DFT results

We ran MS2 on TaNbWMo (F-43m) and found that its formation energy is -0.1 eV per atom.
We ran DFT (r2SCAN) on BaAlIn3 (I4mm) and found that its formation energy is -0.5 eV per atom.
When CaAl₂Se₃S (Ccc2, No. 37) is calculated with PET-OMAD-S (machine-learned potential), the formation energy is -1.2 eV per atom.
We ran DFT (r2SCAN) on AlB4N5 (I-4) and found that its formation energy is -1.2 eV per atom.
We ran rMS-RPBEl on Hf₂AgGa (Fm3̄m, No. 225) and found that its formation energy is -0.2 eV per atom.
We ran DFT (r2SCAN) on Mg₄RhNi (I422, No. 97) and found that its formation energy is -0.3 eV per atom.
We ran hybrid DFT (HSE06) on SrAl₂S₄ (I422, No. 97) and found that its formation energy is -1.6 eV per atom.
We ran optPBE-vdW on Sc2Si (P-3m1) and found that its formation energy is -0.2 eV per atom.
When Mg6GaSn (P4/mmm) is calculated with optB88-vdW, the formation energy is -0.1 eV per atom.
We ran SCAN on Au₂Sn (I4/mcm, No. 140) (remark: doubtful: it includes the strain energy of another functional's geometry) and found that its formation energy is -0.1 eV per atom.
We ran DFT (r2SCAN) on CuAl₂SeTe₃ (P1, No. 1) and found that its formation energy is -0.5 eV per atom.
When In₅Ge (Cmmm, No. 65) is calculated with BEEF-vdW, the formation energy is 0.1 eV per atom.
We ran optB86b-vdW on PdAu2In (F-43m) and found that its formation energy is -0.2 eV per atom.
We ran MS1 on Ca₂Au₃ (P3̄m1, No. 164) and found that its formation energy is -0.6 eV per atom.
When ZnGe₂O₅ (C2/c, No. 15) is calculated with DFT (PBEsol), the formation energy is -1.6 eV per atom.
When B₂Ga₂Al₃As₇ (R3m, No. 160) is calculated with SCAN+rVV10 (remark: doubtful: it includes the strain energy of another functional's geometry), the formation energy is -0.2 eV per atom.